Crystal  Space group  Case  Functional  Calculated width of the largest electronic gap close to EF [eV]  Calculated highest occupied to lowest unoccupied eigenvalue gap [eV]
Sc4In2AlN7  Imm2  neutral point defect In_Sc (site 4 of 4), simulation box of 28 atoms  hybrid DFT (HSE06)  2.608  2.608